Calculated properties

Compound  Space group  System  Method  Remark  Result
ZrNbGe2Sb2  P4mm  -  HSE12  without LO-TO splitting  highest zone-center phonon 255 cm-1
VZr2B4  Immm  -  r2SCAN+rVV10  -  volume 11.0 Å³/atom
In2AlCo5  I4/mmm  -  PBEsol  -  Poisson's ratio (Hill average) 0.332; longitudinal speed of sound in a polycrystal 5.348 km/s; transverse speed of sound in a polycrystal 2.684 km/s; elastic Debye temperature 382.3 K
CsRb3S2  P-4m2  -  PBEsol  -  elastic constant C13 10.46 GPa; elastic constant C33 30.13 GPa; elastic constant C44 5.87 GPa; Poisson's ratio (Hill average) 0.313; longitudinal speed of sound in a polycrystal 2.883 km/s; transverse speed of sound in a polycrystal 1.504 km/s
LaSi2Al2  I4/mmm  -  HISS  -  density of states within about 0.2 eV of the Fermi level 0.409 states/eV per atom
ThCdBr6  C2/m  -  r2SCAN+D3(BJ)  -  mean distance from the Cd site to its 6 nearest neighbours 2.785 Å
Cu4Nb  I4/m  -  PBEsol  -  lowest optical phonon at the zone centre (negative if imaginary) 132.6 cm⁻¹
SrNi2Cu3  P6/mmm  on the lattice of SrNi2Zn3  LAK  doubtful: the cells may be in different spin or electronic states, so their differences needn't come from the stated change  density of states within about 0.2 eV of the Fermi level 0.720 states/eV per atom
BiSbF6  Amm2  -  PET-MAD-S 1.6 (machine-learned potential)  -  highest zone-centre vibration of the computed cell 449.3 cm⁻¹
Al2CoMo  P4/mmm  -  r2SCAN  not the ground state; doubtful  formation energy -0.17 eV/atom
AlHfTaO6  P42nm  -  MACE-MPA-0+D3(BJ) (machine-learned potential)  -  volume 11.1 Å³/atom
ordered Ge0.25Si0.75  Cmcm  under biaxial strain of -0.75% in the (001) plane  LDA  -  volume 20.1 Å³/atom
CdNaKTe2  I-4m2  -  LDA  -  shear modulus (Hill average) 6.01 GPa; Young's modulus (Hill average) 16.61 GPa; elastic constant C11 45.54 GPa; elastic constant C12 11.70 GPa; elastic constant C13 12.60 GPa
AlNi2Mg  P4/mmm  +0.75% axial strain in the [110] direction  MACE-MPA-0 (machine-learned potential)  -  lowest optical phonon at the zone centre (negative if imaginary) 141.3 cm⁻¹
TiSi2C3  P3m1  -  TM  -  hole mass (harmonic mean over directions) 0.767 m_e
PtTa  Cmcm  under biaxial strain of +3% in the (010) plane  LDA  -  volume 16.5 Å³/atom